Simulation summary

Compound & Symmetry & Case & Method & ZPL (e⁻ capture at q = -1) [eV] & Reorganization energy for electron capture by the q = -1 defect [eV] & Average phonon energy for electron capture in charge state -1 [meV] & Lower limit of the Huang-Rhys parameter for electron capture at q = -1 & Classical CC-diagram barrier to nonradiative electron trapping by a defect of charge -1 [eV] & Free-to-bound emission linewidth at 300 K (electron capture in charge state -1) [eV] \\
\hline
Si₂ON₂ & Cmc2₁ & Cd_Si & r2SCAN with HSE06 band edges + a polaron self-interaction correction & 4.06 & 0.91 & 96 & 9.5 & 2.73 & 0.71 \\